Computed values

Formula	Space group	Theory	Result
HfTi5Fe6	Cmmm	r²SCAN	calculated energy band gap 0.00 eV
BaSr2MnS4	Cmcm	r2SCAN+rVV10	EFG Vzz (Ba) 2.60 ×10²¹ V/m²; ηQ(Ba) 0.52; size of the Ba NMR quadrupolar coupling CQ 14.8 MHz; highest nuclear quadrupole resonance frequency of barium 7.75 MHz; EFG Vzz (Sr) 2.36 ×10²¹ V/m²; ηQ(Sr) 0.18
Fe3Se8	R-3	r²SCAN	magnetisation μ0M 0.15 T; degree of spin polarisation at the Fermi energy 26 %
CaAu2Ga5	Immm	r²SCAN	ε1 at 633 nm -12; Im(ε) at 633 nm 31
ScMgAuAl	F-43m	r²SCAN	calculated energy band gap 0.00 eV
ErO(OH)	P21/m	r²SCAN	shortest O–H bond length 0.96 Å; shortest Er–O bond length 2.24 Å
Sr3Rh2Ga4	C2/m	r²SCAN	width of the photon-energy range with hyperbolic dispersion 0.00 eV; mean interband ε″ (800–2500 nm) 33
Ra2LuCmO6	Fm-3m	r²SCAN	net magnetic moment 5 μB per formula unit; magnetisation μ0M 0.35 T; degree of spin polarisation at the Fermi energy 100 %
Zr4NbZn3	P4/mmm	r²SCAN	shear elastic modulus 35.6 GPa; elastic modulus (E) 96.5 GPa; Poisson's coefficient ν 0.36; density 7.16 g/cc; bulk modulus (K) 112 GPa; universal anisotropy index (5G_V/GR + KV/KR − 6) 3.7
Ti5N3H2	R-3m	r²SCAN	reflectivity (450 nm) 58 %; reflectivity (550 nm) 60 %; reflectivity (633 nm) 62 %; reflectivity (650 nm) 61 %
K3Ce2AcS6	C2/m	r2SCAN+rVV10	energy above hull (E_hull) 4 meV per atom; atomisation energy per atom 4.97 eV atom⁻¹; density 3.92 g/cc; formation enthalpy with spin-orbit coupling -2.154 eV atom⁻¹
PtAg4	C2/m	r²SCAN	E_form -0.02 eV atom⁻¹